Calculations on Y₂CdGe₂ (Cmmm) with r2SCAN meta-GGA yield a D_calc of 6.29 g cm⁻³, an energy of cohesion of 4.11 eV per atom and a Fermi-level density of states of 0.335 per eV per atom.
With r²SCAN+rVV10, we obtain for Ag₂ZnSiTe₂Se₂ (C2) a D_calc of 5.68 g cm⁻³, an E_compound − E_competing phases of 73 meV/atom and an energy of cohesion of 3.19 eV per atom.
Calculations on CaIr2P2 (P3221) with r²SCAN+rVV10 yield a D_calc of 9.14 g cm⁻³, an E_compound − E_competing phases of -18 meV/atom and an energy of cohesion of 5.88 eV per atom.
With r²SCAN+rVV10, we obtain for 2H-NbSe₂ (P6₃/mmc) a D_calc of 6.14 g cm⁻³, an E_compound − E_competing phases of -46 meV/atom, an energy of cohesion of 5.07 eV per atom and a Fermi-level density of states of 0.28 per eV per atom. As measured, it has a density of 6.3 g/cm³ (2H).
Calculations on Zr₆FeAl₂ (P-62m) with r2SCAN meta-GGA yield a D_calc of 5.98 g cm⁻³, an E_compound − E_competing phases of 39 meV/atom, an energy of cohesion of 5.38 eV per atom and a Fermi-level density of states of 0.98 per eV per atom.
Calculations on ScPdGe (P-62m) with r2SCAN meta-GGA yield a D_calc of 7.25 g cm⁻³, an E_compound − E_competing phases of -59 meV/atom, an energy of cohesion of 4.98 eV per atom and a Fermi-level density of states of 0.59 per eV per atom.
With r2SCAN meta-GGA, we obtain for Pd₁₅OsSe₃₂ (P-1) a D_calc of 7.21 g cm⁻³, an E_compound − E_competing phases of 38 meV/atom, an energy of cohesion of 3.42 eV per atom and a Fermi-level density of states of 0.12 per eV per atom.
Calculations on LiTi₄VO₈ (C2/m) with r²SCAN+U yield a D_calc of 4.08 g cm⁻³ and an E_compound − E_competing phases of 51 meV/atom.
Calculations on MgSb₄Te₇ (P-3m1) with vdW-DF3-opt2 yield a D_calc of 6.15 g cm⁻³ and an E_compound − E_competing phases of 4 meV/atom.
Calculations on Hf6Fe16Si7 (Fm-3m) with r2SCAN meta-GGA yield a D_calc of 9.34 g cm⁻³, an E_compound − E_competing phases of 61 meV/atom, an energy of cohesion of 5.44 eV per atom and a Fermi-level density of states of 0.69 per eV per atom.
Calculations on LaZnGeO (P4/nmm) with r2SCAN meta-GGA yield a D_calc of 6.35 g cm⁻³, an E_compound − E_competing phases of 35 meV/atom, an energy of cohesion of 4.78 eV per atom and a Fermi-level density of states of 0.31 per eV per atom.
With r2SCAN meta-GGA, we obtain for Gd₂Ni₃Si (P6₃/mmc) a D_calc of 9.18 g cm⁻³, an E_compound − E_competing phases of 24 meV/atom, an energy of cohesion of 4.97 eV per atom and a Fermi-level density of states of 0.54 per eV per atom.
Calculations on ScNi₂Si₂ (I4/mmm) with r2SCAN meta-GGA yield a D_calc of 5.29 g cm⁻³, an E_compound − E_competing phases of -36 meV/atom, an energy of cohesion of 5.34 eV per atom and a Fermi-level density of states of 0.68 per eV per atom.
With r2SCAN meta-GGA, we obtain for Co₇ZnSi₁₆ (Fm-3m) a D_calc of 5.01 g cm⁻³, an E_compound − E_competing phases of 37 meV/atom, an energy of cohesion of 4.87 eV per atom and a Fermi-level density of states of 0.21 per eV per atom.
Calculations on ScMo (Pm-3m) with r2SCAN meta-GGA yield a D_calc of 6.23 g cm⁻³, an E_compound − E_competing phases of 433 meV/atom, an energy of cohesion of 4.40 eV per atom and a Fermi-level density of states of 1.42 per eV per atom.
Calculations on PbCuF₄ (I4/mcm) with DFT (PBEsol) yield a D_calc of 6.57 g cm⁻³.
Calculations on AgBi₂As (P4mm) with r2SCAN meta-GGA yield a D_calc of 9.41 g cm⁻³, an E_compound − E_competing phases of 150 meV/atom, an energy of cohesion of 2.44 eV per atom and a Fermi-level density of states of 0.32 per eV per atom.
With r²SCAN+rVV10, we obtain for Ba3(PSe4)(PO4) (P-1) a D_calc of 4.84 g cm⁻³, an E_compound − E_competing phases of 6 meV/atom and an energy of cohesion of 5.03 eV per atom.
Calculations on SrAl2S4 (Cccm) with r2SCAN meta-GGA yield a D_calc of 2.70 g cm⁻³, an E_compound − E_competing phases of 9 meV/atom and an energy of cohesion of 4.66 eV per atom.
With r2SCAN meta-GGA, we obtain for Pd8InSb2 (C2/m) a D_calc of 10.91 g cm⁻³, an E_compound − E_competing phases of 43 meV/atom, an energy of cohesion of 4.10 eV per atom and a Fermi-level density of states of 0.37 per eV per atom.
Calculations on Ho₃ZrN₄ (Cmmm) with r2SCAN meta-GGA yield a D_calc of 9.82 g cm⁻³, an E_compound − E_competing phases of 4 meV/atom and a Fermi-level density of states of 0.14 per eV per atom.
With r²SCAN+rVV10, we obtain for TlTaS₃ (Pnma) a D_calc of 6.96 g cm⁻³, an E_compound − E_competing phases of -36 meV/atom and an energy of cohesion of 4.94 eV per atom.
Calculations on AgSn₈W₇O₃₂ (P1) with r2SCAN meta-GGA yield a D_calc of 7.26 g cm⁻³, an E_compound − E_competing phases of 138 meV/atom and an energy of cohesion of 5.53 eV per atom.
With HSEsol, we obtain for Be₁₅GaSn₁₆P₃₂ (P-4) a D_calc of 4.12 g cm⁻³ and an E_compound − E_competing phases of 29 meV/atom.
With r2SCAN meta-GGA, we obtain for V (Pm-3n) (no spin) a D_calc of 6.26 g cm⁻³, an energy of cohesion of 4.63 eV per atom and a Fermi-level density of states of 0.853 per eV per atom. Experiment gives V (Im-3m) a density of 6100 kg/m³ (at STP) and a cohesive energy of 5.3 eV per atom (sublimation energy).
With r²SCAN+rVV10, we obtain for HgTl₆ (R-3) a D_calc of 12.02 g cm⁻³, an E_compound − E_competing phases of 27 meV/atom, an energy of cohesion of 2.10 eV per atom and a Fermi-level density of states of 0.52 per eV per atom.
Calculations on CdZnGa₄S₈ (P-4) with r²SCAN+rVV10 yield a D_calc of 3.94 g cm⁻³, an E_compound − E_competing phases of 6 meV/atom and an energy of cohesion of 3.68 eV per atom.
Calculations on perovskite LuNiO₃ (Pnma) with r²SCAN+rVV10 yield a D_calc of 9.26 g cm⁻³, an E_compound − E_competing phases of -41 meV/atom and an energy of cohesion of 6.18 eV per atom.
Calculations on Y₂CoC (Immm) with r²SCAN+rVV10 yield a D_calc of 5.10 g cm⁻³, an E_compound − E_competing phases of 48 meV/atom, an energy of cohesion of 5.64 eV per atom and a Fermi-level density of states of 0.58 per eV per atom.
With r2SCAN meta-GGA, we obtain for Ti3Pd (Pm-3n) a D_calc of 6.43 g cm⁻³, an E_compound − E_competing phases of -3 meV/atom, an energy of cohesion of 4.88 eV per atom and a Fermi-level density of states of 0.86 per eV per atom.
With DFT (PBEsol), we obtain for Sc₄V₂₃NiGe₂₄ (C2) a D_calc of 6.88 g cm⁻³, an E_compound − E_competing phases of 14 meV/atom and a Fermi-level density of states of 0.36 per eV per atom.
Calculations on Ba₃La₂(CO₃)₅F₂ (C2/m) with r2SCAN meta-GGA yield a D_calc of 4.70 g cm⁻³, an E_compound − E_competing phases of -1 meV/atom and an energy of cohesion of 6.25 eV per atom.